First-principles data

Compound, Method, Remark, Result
stepped Rh(100) surface with a single Mg adatom at a close-packed step, RPBE, the same calculation in r2SCAN+rVV10 missed its lab check on barriers, "Ed on the upper terrace (hop mechanism) 0.497 eV; energy barrier for hops parallel to the step, at its lower edge 0.331 eV; step-edge crossing barrier for a downward hop, referenced to the adatom at the upper edge 0.830 eV; ES barrier for descent by hopping, E_saddle(step) − E_saddle(terrace) 0.407 eV"
a single Ag adatom at a close-packed step of V(110), r2SCAN+rVV10, this method missed its lab check on barriers; the program warned about an electronic state, "Ed on the upper terrace (hop mechanism) 0.152 eV; step-edge crossing barrier for a downward hop, referenced to the adatom at the upper edge 0.924 eV; descent saddle-point energy for the exchange mechanism, relative to the upper-edge adsorption site 0.452 eV; saddle-point energy for step descent by exchange relative to the terrace-diffusion saddle point 0.362 eV"
stepped Au(100) surface with a single Mn adatom at a close-packed step, RPBE, the same calculation in r2SCAN+rVV10 missed its lab check on barriers, "Ed on the upper terrace (hop mechanism) 0.731 eV; energy barrier for hops parallel to the step, at its lower edge 0.460 eV; step-edge crossing barrier for a downward hop, referenced to the adatom at the upper edge 0.854 eV; ES barrier for descent by hopping, E_saddle(step) − E_saddle(terrace) 0.159 eV; descent saddle-point energy for the exchange mechanism, relative to the upper-edge adsorption site 0.112 eV; saddle-point energy for step descent by exchange relative to the terrace-diffusion saddle point -0.582 eV"
lone aluminum adatom at a B step on Al(111) whose edge has tantalum in every second site, RPBE, the same calculation in r2SCAN+rVV10 missed its lab check on barriers; the added element's arrangement is assumed, "Ed on the upper terrace (hop mechanism) 0.009 eV; energy barrier for hops parallel to the step, at its lower edge 0.469 eV; step-edge crossing barrier for a downward hop, referenced to the adatom at the upper edge 0.185 eV; ES barrier for descent by hopping, E_saddle(step) − E_saddle(terrace) -0.094 eV; descent saddle-point energy for the exchange mechanism, relative to the upper-edge adsorption site 0.124 eV; saddle-point energy for step descent by exchange relative to the terrace-diffusion saddle point -0.155 eV"
stepped Mo(110) surface with a single Hf adatom at a close-packed step, RPBE, the same calculation in r2SCAN+rVV10 missed its lab check on barriers, "Ed on the upper terrace (hop mechanism) 0.322 eV; energy barrier for hops parallel to the step, at its lower edge 0.496 eV; step-edge crossing barrier for a downward hop, referenced to the adatom at the upper edge 1.369 eV; ES barrier for descent by hopping, E_saddle(step) − E_saddle(terrace) 1.373 eV; descent saddle-point energy for the exchange mechanism, relative to the upper-edge adsorption site 0.909 eV; saddle-point energy for step descent by exchange relative to the terrace-diffusion saddle point 0.913 eV"
stepped Ta(110) surface with a single Mn adatom at a close-packed step, RPBE, the same calculation in r2SCAN+rVV10 missed its lab check on barriers; functionals disagree on its spin, "Ed on the upper terrace (hop mechanism) 0.313 eV; energy barrier for hops parallel to the step, at its lower edge 0.339 eV; step-edge crossing barrier for a downward hop, referenced to the adatom at the upper edge 0.817 eV; ES barrier for descent by hopping, E_saddle(step) − E_saddle(terrace) 0.561 eV; descent saddle-point energy for the exchange mechanism, relative to the upper-edge adsorption site 0.693 eV; saddle-point energy for step descent by exchange relative to the terrace-diffusion saddle point 0.437 eV"
Zr monomer at an A step (square microfacet) on Ag(111), RPBE, "the same calculation in r2SCAN+rVV10 missed its lab check on barriers; the adatom is metastable, as it's lower once it enters or rearranges the surface; functionals disagree on its spin", "Ed on the upper terrace (hop mechanism) 0.044 eV; energy barrier for hops parallel to the step, at its lower edge 0.287 eV; step-edge crossing barrier for a downward hop, referenced to the adatom at the upper edge 0.752 eV; ES barrier for descent by hopping, E_saddle(step) − E_saddle(terrace) 0.778 eV; descent saddle-point energy for the exchange mechanism, relative to the upper-edge adsorption site 0.002 eV; saddle-point energy for step descent by exchange relative to the terrace-diffusion saddle point 0.027 eV"
"Zn/Zn(0001), single adatom at an A-type step", DFT-PBEsol, the same calculation in r2SCAN+rVV10 missed its lab check on barriers, "Ed on the upper terrace (hop mechanism) 0.014 eV; energy barrier for hops parallel to the step, at its lower edge 0.205 eV; step-edge crossing barrier for a downward hop, referenced to the adatom at the upper edge 0.068 eV; ES barrier for descent by hopping, E_saddle(step) − E_saddle(terrace) 0.039 eV; descent saddle-point energy for the exchange mechanism, relative to the upper-edge adsorption site 0.085 eV; saddle-point energy for step descent by exchange relative to the terrace-diffusion saddle point 0.056 eV"
"Hf/Hf(0001), single adatom at an A-type step", RPBE, the same calculation in r2SCAN+rVV10 missed its lab check on barriers; the slab's magnetism may be an artefact, "Ed on the upper terrace (hop mechanism) 0.010 eV; energy barrier for hops parallel to the step, at its lower edge 0.695 eV; step-edge crossing barrier for a downward hop, referenced to the adatom at the upper edge 1.631 eV; ES barrier for descent by hopping, E_saddle(step) − E_saddle(terrace) 1.533 eV; descent saddle-point energy for the exchange mechanism, relative to the upper-edge adsorption site 0.724 eV; saddle-point energy for step descent by exchange relative to the terrace-diffusion saddle point 0.626 eV"
stepped W(110) surface with a single Hf adatom at a close-packed step, r2SCAN+rVV10, this method missed its lab check on barriers; the program warned about an electronic state; the slab's magnetism may be an artefact, "Ed on the upper terrace (hop mechanism) 0.540 eV; step-edge crossing barrier for a downward hop, referenced to the adatom at the upper edge 1.829 eV; descent saddle-point energy for the exchange mechanism, relative to the upper-edge adsorption site 1.738 eV"
a single Zn adatom at a close-packed step of Cu(100), DFT-PBEsol, the same calculation in r2SCAN+rVV10 missed its lab check on barriers, "Ed on the upper terrace (hop mechanism) 0.413 eV; energy barrier for hops parallel to the step, at its lower edge 0.303 eV; step-edge crossing barrier for a downward hop, referenced to the adatom at the upper edge 0.500 eV; ES barrier for descent by hopping, E_saddle(step) − E_saddle(terrace) 0.173 eV; descent saddle-point energy for the exchange mechanism, relative to the upper-edge adsorption site 0.622 eV; saddle-point energy for step descent by exchange relative to the terrace-diffusion saddle point 0.294 eV"
a single Hf adatom at an A step (with a square microfacet) of Pt(111), DFT-PBEsol, "the same calculation in r2SCAN+rVV10 missed its lab check on barriers; the adatom is metastable, as it's lower once it enters or rearranges the surface", "Ed on the upper terrace (hop mechanism) 0.181 eV; energy barrier for hops parallel to the step, at its lower edge 0.814 eV; step-edge crossing barrier for a downward hop, referenced to the adatom at the upper edge 1.104 eV; ES barrier for descent by hopping, E_saddle(step) − E_saddle(terrace) 0.913 eV; descent saddle-point energy for the exchange mechanism, relative to the upper-edge adsorption site 0.128 eV; saddle-point energy for step descent by exchange relative to the terrace-diffusion saddle point -0.062 eV"